DFT results

* cubic Ga4 Hf1 Sc1 (#216), in the ScHfAl4 lattice: PBEsol near-Fermi-level density of states (DOS, window half-width ≈ 0.2 eV) 0.385 states/eV per atom
* Ca2MgAg4Cd3 (P-4m2): HSE06 bulk modulus B 47 GPa
* Ag4In3Sn3 (P2/c), on the lattice of Ni4In3Sn3: PBEsol near-Fermi-level density of states (DOS, window half-width ≈ 0.4 eV) 0.301 states/eV per atom
* trigonal Se: rev-vdW-DF2 Voigt–Reuss–Hill shear modulus 17.31 GPa, E_VRH 42.72 GPa, energy difference ΔE with respect to the P3221 phase 0.00 meV/atom, isotropic Poisson ratio (VRH) 0.234 [measured: shear modulus 9 GPa, Young's modulus 23.4 GPa (trigonal, isotropic value calculated from elastic data), Poisson's ratio 0.27 (trigonal, isotropic value calculated from elastic data)]
* rhombohedral Hg2 S7 Zn5 (#160): HISS CBM effective mass 0.24 m0
* cubic Kr (#225): r²SCAN+D3(BJ) volume per atom 46.3 Å^3/atom
* Ba2CaRuSe6 (I4/m): r2SCAN volume per atom 27.7 Å^3/atom
* Ag2CoSiTe4 (I-4): PET-OMat-S (machine-learned potential) (remark: not the ground state) min. optical phonon freq. at Γ (imag. as negative) 36.07 cm-1
* rhombohedral Ag4 Ir1 Ni3 (#160): PBEsol formation energy 0.26 eV per atom
* C4H10F4PbS2 (P21/c): HSE06+D3 mean Pb-site bond distance (CN = 4) 2.069 Å
* trigonal Al2 B5 Ga1 N8 (#156): r²SCAN+D3(BJ)-ATM formation energy -0.45 eV per atom
* orthorhombic Ag1 In1 Te2 (#29): HSE06 (remark: doubtful: it includes the strain energy of another functional's geometry) relative energy E_rel (reference: Pna21 ordering) 65.77 meV/atom
* monoclinic Pb2 S1 Sn1 Te2 (#12), ordered, space group C2/m: r2SCAN volume per atom 31.3 Å^3/atom
* trigonal Cd1 In6 Sr2 (#164): OFR2 near-Fermi-level density of states (DOS, window half-width ≈ 0.2 eV) 0.428 states/eV per atom
* tetragonal B2 Pb1 Te4 (#97): vdW-DF-cx (remark: doubtful: it includes the strain energy of another functional's geometry) formation energy 0.14 eV per atom
* Sr2Ca2Sb2S (I4/mmm), +4.5% shear strain between [001] and [110]: MS-PBEl CBM effective mass 0.29 m0
* rhombohedral Al5 Ga2 P7 (#160), +2% [11-20] uniaxial strain, lateral dimensions fixed: r2SCAN direction-averaged hole mass mh (harmonic mean) 0.347 m0, strain energy per atom 4.156 meV/atom, σ_uniaxial (tensile > 0) 3.272 GPa
* thortveitite-type Mg2As2O7 (#12), +2% uniaxial strain parallel to [010]: r2SCAN strong-absorption edge at α = 10 × 10⁴ cm⁻¹ 5.438 eV, optical reflectance for 589 nm light 7.746 %, RI at 589 nm 1.771, Im(ñ) at 589 nm 0.000, RI at 193 nm 2.006, Im(ñ) at 193 nm 0.409
* orthorhombic Cd1 Hg3 S4 (#38): r2SCAN volume per atom 26.0 Å^3/atom
* tetragonal Al1 Fe2 Ga1 Rh2 Ti2 (#115): PBEsol near-Fermi-level density of states (DOS, window half-width ≈ 0.2 eV) 0.132 states/eV per atom, Voigt–Reuss–Hill shear modulus 117.9 GPa, E_VRH 299.5 GPa, C11 374.8 GPa, C12 135.4 GPa, C13 140.7 GPa
* cubic F3 Ni1 (#221): PBEsol C44 31.28 GPa, isotropic Poisson ratio (VRH) 0.292, longitudinal wave speed cL in a polycrystal 7.034 km s⁻¹, transverse acoustic velocity vT in polycrystalline form 3.815 km s⁻¹, Debye temperature from elastic wave velocities 545.1 K
* tetragonal Be1 Cd1 Ge1 O4 (#82): PBEsol+D3(BJ) CBM effective mass 0.32 m0
* Al2Ga2STe5 (Cm): r2SCAN direction-averaged hole mass mh (harmonic mean) 0.625 m0
* HfZr2Pt4Bi4 (I-42m), +3.38% shear strain between [100] and [001]: PBEsol strain energy per atom 3.891 meV/atom, σ_shear 1.529 GPa
* tetragonal In1 N1 (#136), (001)-plane biaxial strain: -1.5%, cell clamped out of plane: AM05 strain energy per atom 6.376 meV/atom, avg. in-plane stress (+ = tension) -3.919 GPa
* tetragonal Mo1 Ta7 (#139): PET-OMat-S (machine-learned potential) C44 29.95 GPa, isotropic Poisson ratio (VRH) 0.419, longitudinal wave speed cL in a polycrystal 3.857 km s⁻¹, transverse acoustic velocity vT in polycrystalline form 1.442 km s⁻¹, Debye temperature from elastic wave velocities 186.2 K
* monoclinic Cu2 Hf5 Pt2 Zr3 (#8), at a pressure of 3 GPa: r2SCAN longest Cu bond length in the first coordination shell 3.238 Å, dilatation ΔV/V -2.056 %
* Mn4Ga (I4/m): RPA@PBEsol (remark: doubtful: it includes the strain energy of another functional's geometry) formation energy -0.04 eV per atom
* rhombohedral S4 Se4 Sn3 W1 (#160): r2SCAN near-Fermi-level density of states (DOS, window half-width ≈ 0.4 eV) 0.395 states/eV per atom
* La4AlSiNO8 (P21/c): r2SCAN min. optical phonon freq. at Γ (imag. as negative) 67.23 cm-1
* monoclinic Co3 Ir3 Mo2 (#6), +0.5% uniaxial strain parallel to [100]: r2SCAN magnetic moment per atom 0.43 Bohr magnetons per atom
* orthorhombic Rh5 Sn3 (#65), under biaxial strain of -3.6% in the (001) plane: r2SCAN a 7.082 Å, unit-cell edge length b 8.117 Å, cell length c 4.299 Å, theoretical density 11.70 g/cm^3, avg. NN distance rNN 2.658 Å, minimum first-shell distance around Rh 2.624 Å